Computed values

compound & space group & method & remark & energy of formation [eV per atom] \\
\hline
WTi3O8 & Cmmm & DFT-PBEsol & doubtful: it includes the strain energy of another functional's geometry & -2.81 \\
Ti2NbVN4 & R3m & BLYP & doubtful: it includes the strain energy of another functional's geometry & -1.47 \\
KAgVO3 & Cmcm & PBE+U & - & -1.82 \\
ordered Ga0.5In0.5N & P3m1 & DFT-PBE & - & -0.13 \\
AgSe & Cccm & PET-OMAD-S (machine-learned potential) & - & 0.03 \\
ordered Sn0.5Ge0.5O & Imma & DFT (LDA) & doubtful: it includes the strain energy of another functional's geometry & -1.43 \\
Cs2LiBiCl6 & P4/mmm & PBEsol+D3(BJ) & - & -1.84 \\
GeWS2Se2 & Cm & rVV10 & - & -0.36 \\
GeHf2N4 & Pm & PET-MAD-S 1.6 (machine-learned potential) & - & -1.15 \\
Li3MgV8O16 & Cm & PBE+U & - & -2.55 \\
Ba2Fe2OS2F2 & I4/mmm & DFT-PBEsol & - & -2.05 \\
Zr6AgGa2 & P-62m & revPBE & doubtful: it includes the strain energy of another functional's geometry & -0.25 \\
AuNi2Sn & Amm2 & MACE-MPA-0 (machine-learned potential) & - & -0.04 \\
Na2HgCl3 & P-3m1 & DFT-PBEsol & - & -1.26 \\
Ni2VTeO6 & R3 & PBE+U & - & -1.61 \\
PtPdS4 & P21/c & PET-MAD-S 1.6 (machine-learned potential) & doubtful: it includes the strain energy of another functional's geometry & -0.38 \\